Simulation summary

Calculations on the reaction Al* + 3 F* + 2 CH3CN(g) → Al vacancy + AlF3(CH3CN)2(g) at a top Al atom (originally bonded to 3 F and 3 O) on fluorinated α-Al₂O₃ (0001) surface with an F coverage of 10.2 nm⁻² (1.37 nm² cell of a rebuilt version of the surface) with ωB97M-V//r2SCAN+rVV10 (remark: not checked against measurements; the surface has many rebuilt forms, and lower ones may exist) yield an overall reaction energy, normalised to the number of atoms removed of 2.83 eV.
Calculations on the reaction Hf* + 4 F* + 3 C2H6(g) → Hf vacancy + HfF(C2H5)3(g) + 3 HF(g) at a top Hf atom (originally bonded to 6 F; already out on the surface, 6.3 Å from its lattice site) on fluorinated monoclinic HfO2(-111), with 18.3 F per nm² (in a rebuilt form of the surface, 1.31 nm² cell) with RPBE//r2SCAN+rVV10 (remark: r2SCAN+rVV10 missed its lab check on which materials etch; the surface has many rebuilt forms, and lower ones may exist; the surface is metastable, as it has a lower form) yield an overall reaction energy, normalised to the number of atoms removed of 8.38 eV.
With ωB97M-V//r2SCAN+rVV10, we obtain for the reaction Zr* + 4 F* + 3 Hdmae(g) → Zr vacancy + ZrF(dmae)3(g) + 3 HF(g) (dmae = 2-dimethylaminoethoxide) at a top Zr atom (originally bonded to 6 F) on β-ZrF₄ (100) surface (surface area of 1.54 nm² per cell) (remark: r2SCAN+rVV10 missed its lab check on which materials etch) an overall reaction energy, normalised to the number of atoms removed of 3.42 eV.
Calculations on the reaction Zn* + 2 F* + NMe3(g) → Zn vacancy + ZnF2(NMe3)(g) at a top Zn atom (originally bonded to 5 F) on ZnF2(110) (1.65 nm² cell) with HSE06-D3(BJ)//r2SCAN+rVV10 (remark: not checked against measurements) yield an overall reaction energy, normalised to the number of atoms removed of 2.55 eV.